gaseous SiMe2(CF3)⁺ (singlet, cation of: dimethyl(trifluoromethyl)silicon) was studied in ωB97X-D3(BJ), where its zero-point energy equals 2.381 eV.

Within DD-r²SCAN, Be on C's site in 4H-SiC [P63mc] (on the quasi-cubic site of C, net spin 1 μB at charge +3 and 0 μB at charge +2) (remark: it has rearranged away from the named sites; a lower electronic state was found; such barriers missed their lab check, and real ones can be far lower) is found to have an E_b (Marcus), electron capture, q = +3 of 1.16 eV, an E_b,p (classical, CC diagram, q = +2 before capture) of 0.04 eV and a hole capture barrier from Marcus theory (initial charge state +2) of 0.03 eV.

Within r2SCAN, an O atom (bonded to 2 In and 1 Ga at 1.84 to 2.12 Å) in InGaZnO4 (amorphous, low density, 5.53 g/cm³) (defect-free quenched configuration #5) (remark: such values missed their lab check; a learned potential made the glass) is found to have a ¹⁷O C_Q of 4.91 MHz and a η_Q of 0.53.

H2O adsorbed on a full inhibitor layer of HCOOH (bound by HCOOH + NH2* → CHO2* + NH3; 4.3 per nm²) on a-Si3N4 surface bearing 4.3 NH2 groups and 4.3 NH groups per nm² (surface cell area 1.16 nm², p = 10 Pa) was studied in transition-state theory on optB88-vdW//r²SCAN+rVV10 (remark: r2SCAN+rVV10 missed its lab check on layers' densities and losses; one patch of a glass that a learned potential made; the slab has a lower form), where its base-10 logarithm of the equilibrium fractional coverage of the intact adsorbate at 250 °C, without reactions equals -7.1.

B on Al's site next to Si on Al's site in wurtzite AlN [P63mc] (charge +1, atom: Si with 4 N at 1.72 to 1.79 Å, part of the defect) was studied in r2SCAN, where its ground-state partial charge on silicon from Bader analysis equals 3.02 e.

Within r²SCAN with HSE06 band edges, Co at an interstitial site (Co_{i}) in monoclinic gallia (remark: a lower state may be missing; less sure for a partly filled d or f shell; an unsure finite-size correction; the carriers may be the host's own; a charge may not be stable; the host's gap may be too narrow) is found to have an ε(+4/+3) − E_v of 0.81 eV and an E_c − ε(+4/+3) of 3.39 eV.

Within transition-state theory on r²SCAN+rVV10 (no better than guessing on published processes), the initial uptake of tetrakis(dimethylamido)hafnium after the inhibitor butylamine (100 Pa; a full layer wherever it stays) on Ru(0001) (clean) vs. a-HfO2 (6.7 OH nm⁻²) (precursor pressure of 10 Pa) (remark: this method missed its lab check on sticking probabilities; first steps on ideal surfaces, not a film's selectivity; one patch of a glass that a learned potential made; this approach missed its lab check on selectivity; uptake on Ru(0001) may be too high) is found to have a log10 of the uptake rate ratio of Ru(0001) to HfO2 at 150 °C of -10.5.

The reaction [C5H13O2Si]* + Mo(CO)6 → [C5H13O2Si]Mo(CO)5* + CO at a full inhibitor layer of trimethoxy(propyl)silane (bound by Si(nPr)(OMe)3 + H* → SiC5H13O2* + CH4O; 2.8 per nm²) on amorphous SiO2 with 4.1 OH per nm² (1.45 nm² cell, gas at 10 Pa) was studied in transition-state theory on HSE06-D3(BJ)//r²SCAN+rVV10 (remark: not checked against measurements; one patch of a glass that a learned potential made; the slab has a lower form; with estimated vibrations), where its log10(r_net / s⁻¹) per site at 150 °C, competing reactions neglected equals -15.2, its log10(r_net / s⁻¹) per site at 250 °C, competing reactions neglected equals -12.3 and its log10(r_net / s⁻¹) per site at 350 °C, competing reactions neglected equals -10.4.

The reaction [C2H3O2]* + HfCl4 → Cl* + [C2H3O2]HfCl3 at a full inhibitor layer of acetic acid (bound by AcOH + OH* → C2H3O2* + H2O; 3.4 per nm²) on a-WO3 with 4.1 OH/nm² (W native oxide model) (supercell area of 1.46 nm²) was studied in r²SCAN+rVV10 (remark: not checked against measurements; one patch of a glass that a learned potential made), where its energy of the adsorbed products relative to the separated reactants equals -0.89 eV and its ΔE_rxn (separated reactants → separated products) equals -0.05 eV.

Within r²SCAN + harmonic transition-state theory, C migration by the interstitial mechanism in Ni3Si [Pm-3m] (remark: not checked against measurements) is found to have a common logarithm of the diffusion constant in m² s⁻¹ at 100 °C of -33.6, a common logarithm of the diffusion constant in m² s⁻¹ at 400 °C of -20.8, a common logarithm of the diffusion constant in m² s⁻¹ at 800 °C of -14.8, an activation energy for diffusion from the Arrhenius slope at 400 °C of 2.13 eV and a log₁₀[D₀/(m² s⁻¹)] at 400 °C of -4.8.

Within r2SCAN, a free-standing (0001) slab, 3.02 nm thick, of molybdenum phosphide (MoP) [No. 187] (thickness 19 atomic layers, two Mo-terminated surfaces, T = 300 K, I ∥ [1-100]) (remark: not checked against measurements) is found to have a ballistic-limit G/W (chemical potential shift Δμ = -0.2 eV) of 22.3 G₀/nm, a ballistic-limit G/W (chemical potential shift Δμ = -0.1 eV) of 23.4 G₀/nm, a ballistic-limit G/W (chemical potential shift Δμ = +0.1 eV) of 20.3 G₀/nm and a ballistic-limit G/W (chemical potential shift Δμ = +0.2 eV) of 20.0 G₀/nm.

Within ωB97M-V//r²SCAN+rVV10, the reaction BuSH → SBu* + H* (by S-H scission, opening one of the surface's Si-Si bonds; BuSH = butanethiol) on Si(100)-(2×1), with one NH2 and one H on each dimer, and every NH2 on the same side of the row (1.18 nm² cell) (remark: r2SCAN+rVV10 missed its lab check on barriers) is found to have an activation barrier from the adsorbed state of 1.77 eV and a saddle-point energy relative to the isolated reactants of 1.19 eV.